Crystal	Symmetry	Theory	Mean distance from the W site to its 10 nearest neighbours [Å]
WMo2Te6	C2/m	r2SCAN+rVV10	2.928